[PBE0-D3(BJ)//ωB97X-D3(BJ)] gas-phase dissociative ionization e⁻ + CoCp(NCMe) → CoCp⁺ + MeCN + 2 e⁻, NCMe: acetonitrile (remark: not checked against measurements; a ground state's spin is unsure): thermochemical threshold energy at 0 K = 8.21 eV